DFT results

formula & system & functional & remark & theoretical mean energy of the majority-spin Mo d level in the gap (above the valence band edge) [eV] & theoretical bottom of the majority-spin Mo d level in the gap (above the valence band edge) [eV] & theoretical top of the majority-spin Mo d level in the gap (above the valence band edge) [eV] & filling of the majority-spin Mo d level in the gap [%] & share on Mo of the majority-spin Mo d level in the gap [%] \\
\hline
α-phase Ga₂O₃ (space group R-3c) with 3.12% of the Ga atoms replaced by Mo (1.3×10²¹ cm⁻³) & periodic array of neutral dopants, at the undoped r2SCAN lattice, no spin-orbit coupling & r2SCAN meta-GGA & not checked against measurements & 2.80 & 2.75 & 2.88 & 100 & 79 \\